DFT results

DFT (r2SCAN) predicts that P trapped at a vacancy in Cu (Fm-3m) (remark: not checked against measurements) has a log10 of the vacancies per host atom needed to trap half of the P (100 °C) of -47.1, a log10 of the vacancies per host atom needed to trap half of the P (400 °C) of -26.0 and a log10 of the vacancies per host atom needed to trap half of the P (800 °C) of -16.2.